Calculated properties

crystal & system & theory & remark & E$_t$ − E$_v$ (+2/+1), a-In$_3$GaZn$_2$O$_8$ [eV] \\
\hline
O interstitial near the amorphous Al$_2$O$_3$/amorphous In$_3$GaZn$_2$O$_8$ interface & 2.3 Å into a-Al$_2$O$_3$ from interface 1, q = +2: 2 O neighbours, q = -2: 1 Al + 1 In + 1 Zn neighbours & TASK & one site in one model; one charge is only metastable; the glass itself may hold the carrier; not converged with the cell's size; its depth differs with its charge; the same calculation in HSE06 missed its lab check & -0.22 \\